{"compound": "SnPd2Ca2", "space_group": "Immm", "method": "r2SCAN", "reflectance (450 nm) [%]": 46, "reflectance (550 nm) [%]": 53, "reflectance (633 nm) [%]": 59, "reflectance (650 nm) [%]": 61}
{"compound": "PdNi2Mg3", "space_group": "P4/mmm", "method": "r2SCAN", "reflectance (450 nm) [%]": 50, "reflectance (550 nm) [%]": 54, "reflectance (633 nm) [%]": 62, "reflectance (650 nm) [%]": 64}
{"compound": "MnCuAu2", "space_group": "I4/mmm", "method": "r2SCAN", "reflectance (450 nm) [%]": 59, "reflectance (550 nm) [%]": 58, "reflectance (633 nm) [%]": 62, "reflectance (650 nm) [%]": 62}
{"compound": "Ni3MgSi6", "space_group": "R-3m", "method": "r2SCAN", "reflectance (450 nm) [%]": 46, "reflectance (550 nm) [%]": 44, "reflectance (633 nm) [%]": 43, "reflectance (650 nm) [%]": 43}
{"compound": "In4Ag4Sr", "space_group": "I4/m", "method": "r2SCAN", "reflectance (450 nm) [%]": 75, "reflectance (550 nm) [%]": 74, "reflectance (633 nm) [%]": 71, "reflectance (650 nm) [%]": 71}
{"compound": "Ga6RhY2", "space_group": "P-3m1", "method": "r2SCAN", "reflectance (450 nm) [%]": 55, "reflectance (550 nm) [%]": 53, "reflectance (633 nm) [%]": 57, "reflectance (650 nm) [%]": 58}
{"compound": "ZnFe2Ti", "space_group": "P4/mmm", "method": "r2SCAN", "reflectance (450 nm) [%]": 51, "reflectance (550 nm) [%]": 58, "reflectance (633 nm) [%]": 57, "reflectance (650 nm) [%]": 57}
{"compound": "BiIn2Au3", "space_group": "Cmcm", "method": "r2SCAN", "reflectance (450 nm) [%]": 73, "reflectance (550 nm) [%]": 76, "reflectance (633 nm) [%]": 77, "reflectance (650 nm) [%]": 77}
{"compound": "AmLi3P2", "space_group": "P-3m1", "method": "r2SCAN", "reflectance (450 nm) [%]": 27, "reflectance (550 nm) [%]": 23, "reflectance (633 nm) [%]": 24, "reflectance (650 nm) [%]": 24}
{"compound": "CoMgSi3", "space_group": "Cmmm", "method": "r2SCAN", "reflectance (450 nm) [%]": 43, "reflectance (550 nm) [%]": 44, "reflectance (633 nm) [%]": 48, "reflectance (650 nm) [%]": 50}
{"compound": "Ni2MgSc2", "space_group": "Immm", "method": "r2SCAN", "reflectance (450 nm) [%]": 49, "reflectance (550 nm) [%]": 51, "reflectance (633 nm) [%]": 56, "reflectance (650 nm) [%]": 55}
{"compound": "Cu2Sb2S5", "space_group": "C2/m", "method": "r2SCAN+rVV10", "reflectance (450 nm) [%]": 36, "reflectance (550 nm) [%]": 32, "reflectance (633 nm) [%]": 30, "reflectance (650 nm) [%]": 30}
{"compound": "SnAg3Te3", "space_group": "R-3", "method": "r2SCAN+rVV10", "reflectance (450 nm) [%]": 46, "reflectance (550 nm) [%]": 46, "reflectance (633 nm) [%]": 45, "reflectance (650 nm) [%]": 44}
{"compound": "Sc5Sb4Te", "space_group": "I4/m", "method": "r2SCAN+rVV10", "reflectance (450 nm) [%]": 42, "reflectance (550 nm) [%]": 42, "reflectance (633 nm) [%]": 41, "reflectance (650 nm) [%]": 41}
{"compound": "Ga4Ni13Sc6", "space_group": "Im-3m", "method": "r2SCAN", "reflectance (450 nm) [%]": 57, "reflectance (550 nm) [%]": 60, "reflectance (633 nm) [%]": 64, "reflectance (650 nm) [%]": 64}
{"compound": "beta-AuTi3", "space_group": "Pm-3n", "method": "r2SCAN", "reflectance (450 nm) [%]": 50, "reflectance (550 nm) [%]": 61, "reflectance (633 nm) [%]": 71, "reflectance (650 nm) [%]": 71}
{"compound": "Pd8SnAs2", "space_group": "C2/m", "method": "r2SCAN", "reflectance (450 nm) [%]": 47, "reflectance (550 nm) [%]": 55, "reflectance (633 nm) [%]": 55, "reflectance (650 nm) [%]": 56}
{"compound": "IrHf6Se2", "space_group": "P-62m", "method": "r2SCAN", "reflectance (450 nm) [%]": 54, "reflectance (550 nm) [%]": 55, "reflectance (633 nm) [%]": 62, "reflectance (650 nm) [%]": 62}
{"compound": "Cu2Pt3Ti", "space_group": "Cmmm", "method": "r2SCAN", "reflectance (450 nm) [%]": 61, "reflectance (550 nm) [%]": 62, "reflectance (633 nm) [%]": 56, "reflectance (650 nm) [%]": 57}
{"compound": "TaW2", "space_group": "C2/m", "method": "r2SCAN", "reflectance (450 nm) [%]": 52, "reflectance (550 nm) [%]": 53, "reflectance (633 nm) [%]": 57, "reflectance (650 nm) [%]": 58}
{"compound": "InAu4", "space_group": "Imma", "method": "r2SCAN", "reflectance (450 nm) [%]": 66, "reflectance (550 nm) [%]": 69, "reflectance (633 nm) [%]": 73, "reflectance (650 nm) [%]": 73}
{"compound": "Ga5CuY2", "space_group": "I4mm", "method": "r2SCAN", "reflectance (450 nm) [%]": 67, "reflectance (550 nm) [%]": 67, "reflectance (633 nm) [%]": 66, "reflectance (650 nm) [%]": 66}
{"compound": "Mn2La2SrO7", "space_group": "I4/mmm", "method": "r2SCAN+U", "reflectance (450 nm) [%]": 9, "reflectance (550 nm) [%]": 7, "reflectance (633 nm) [%]": 14, "reflectance (650 nm) [%]": 15}
{"compound": "Sn2Mg5", "space_group": "Ibam", "method": "r2SCAN", "reflectance (450 nm) [%]": 70, "reflectance (550 nm) [%]": 70, "reflectance (633 nm) [%]": 67, "reflectance (650 nm) [%]": 66}